Computed values

Compound	Symmetry	Case	Functional	Result	experiment
TaMoW6	R-3m	2 + 2 superlattice	DFT (r2SCAN)	density ρ 17.80 g/cc; mean nearest-neighbour distance 2.740 angstrom; cell parameter a 9.000 angstrom; unit-cell edge length c 11.01 angstrom; mean interatomic distance between tantalum and its 8 nearest neighbouring atoms 2.770 angstrom; mean interatomic distance between molybdenum and its 8 nearest neighbouring atoms 2.740 angstrom	-
CuNiRu4	P-3m1	superlattice, 1/1 stacking	DFT (PBEsol)	density ρ 11.40 g/cc; mean nearest-neighbour distance 2.592 angstrom; cell parameter a 2.640 angstrom; unit-cell edge length c 12.70 angstrom; mean interatomic distance between nickel and its 12 nearest neighbouring atoms 2.618 angstrom; mean interatomic distance between copper and its 12 nearest neighbouring atoms 2.646 angstrom	-
AlBGaP4Sc	P1	superlattice, 2/2 stacking	DFT (PBE)	density ρ 2.966 g/cc; mean nearest-neighbour distance 2.208 angstrom; cell parameter a 6.093 angstrom; lattice parameter b 6.914 angstrom; unit-cell edge length c 7.346 angstrom; mean interatomic distance between gallium and its 4 nearest neighbouring atoms 2.408 angstrom	-
In2O3	P-3m1	-	DFT (PBEsol)	density ρ 7.461 g/cc; mean nearest-neighbour distance 2.160 angstrom; cell parameter a 3.427 angstrom; unit-cell edge length c 6.075 angstrom; mean interatomic distance between indium and its 7 nearest neighbouring atoms 2.305 angstrom	In2O3 (Ia-3): density 7.2 g/cm³
K2TaNbO6	R3m	-	DFT (PBE)	density ρ 5.621 g/cc; mean nearest-neighbour distance 2.099 angstrom; cell parameter a 5.715 angstrom; unit-cell edge length c 14.04 angstrom; mean interatomic distance between potassium and its 6 nearest neighbouring atoms 2.826 angstrom	-
ordered TiNiSi0.5Ge0.5	R3m	superlattice, 2/2 stacking	DFT (PBEsol)	density ρ 6.083 g/cc; mean nearest-neighbour distance 2.390 angstrom; cell parameter a 3.927 angstrom; unit-cell edge length c 38.49 angstrom; mean interatomic distance between silicon and its 4 nearest neighbouring atoms 2.393 angstrom; mean interatomic distance between germanium and its 4 nearest neighbouring atoms 2.417 angstrom	-
ordered Cs0.5Rb0.5O	Pmmn	superlattice, 1/1 stacking	DFT (PBEsol)	density ρ 4.423 g/cc; mean nearest-neighbour distance 2.177 angstrom; cell parameter a 4.228 angstrom; lattice parameter b 6.159 angstrom; unit-cell edge length c 7.220 angstrom; mean interatomic distance between rubidium and its 6 nearest neighbouring atoms 2.838 angstrom	-
La2ScAlO6	P4/mmm	1 + 1 superlattice	DFT (r2SCAN)	density ρ 6.126 g/cc; mean nearest-neighbour distance 2.075 angstrom; cell parameter a 3.946 angstrom; unit-cell edge length c 7.758 angstrom; mean interatomic distance between aluminum and its 6 nearest neighbouring atoms 1.920 angstrom; mean interatomic distance between scandium and its 6 nearest neighbouring atoms 2.004 angstrom	-
ordered In0.5Sc0.25Ga0.25N	P3m1	superlattice, 2/2 stacking	DFT (PBEsol)	density ρ 5.900 g/cc; mean nearest-neighbour distance 2.051 angstrom; cell parameter a 3.432 angstrom; unit-cell edge length c 22.09 angstrom; mean interatomic distance between gallium and its 4 nearest neighbouring atoms 2.026 angstrom; mean interatomic distance between scandium and its 4 nearest neighbouring atoms 2.078 angstrom	-
BrClPd	P2/c	superlattice, 2/2 stacking	rev-vdW-DF2	density ρ 4.814 g/cc; mean nearest-neighbour distance 2.394 angstrom; cell parameter a 12.44 angstrom; lattice parameter b 3.882 angstrom; unit-cell edge length c 6.480 angstrom; β (conventional cell) 101.9 deg	-
AlSeTeTl	R3m	-	PBE+D3(BJ)	density ρ 6.148 g/cc; mean nearest-neighbour distance 2.642 angstrom; cell parameter a 4.054 angstrom; unit-cell edge length c 24.93 angstrom; mean interatomic distance between aluminum and its 4 nearest neighbouring atoms 2.559 angstrom	-
HgMgSeTe	Pmm2	-	DFT (PBE)	density ρ 5.586 g/cc; mean nearest-neighbour distance 2.700 angstrom; cell parameter a 4.522 angstrom; lattice parameter b 4.527 angstrom; unit-cell edge length c 6.265 angstrom; mean interatomic distance between magnesium and its 4 nearest neighbouring atoms 2.712 angstrom	-
BiLuPSc	P2/m	superlattice, 1/1 stacking	DFT (PBEsol)	density ρ 8.310 g/cc; mean nearest-neighbour distance 2.767 angstrom; cell parameter a 6.783 angstrom; lattice parameter b 3.918 angstrom; unit-cell edge length c 7.277 angstrom; β (conventional cell) 108.1 deg	-
AlCo4Fe2Zn	P4/mmm	superlattice, 1/1 stacking	DFT (PBEsol)	density ρ 8.252 g/cc; mean nearest-neighbour distance 2.427 angstrom; cell parameter a 3.949 angstrom; unit-cell edge length c 5.674 angstrom; mean interatomic distance between aluminum and its 8 nearest neighbouring atoms 2.422 angstrom; mean interatomic distance between zinc and its 8 nearest neighbouring atoms 2.441 angstrom	-
Ge4Ni2PdPt	Pm	superlattice, 1/1 stacking	DFT (PBE)	density ρ 9.668 g/cc; mean nearest-neighbour distance 2.425 angstrom; cell parameter a 5.596 angstrom; lattice parameter b 3.584 angstrom; unit-cell edge length c 6.076 angstrom; β (conventional cell) 90.11 deg	-
ordered In0.5Ga0.5P	P-4m2	-	DFT (PBEsol)	density ρ 4.516 g/cc; mean nearest-neighbour distance 2.439 angstrom; cell parameter a 3.993 angstrom; unit-cell edge length c 17.05 angstrom; mean interatomic distance between phosphorus and its 4 nearest neighbouring atoms 2.452 angstrom	-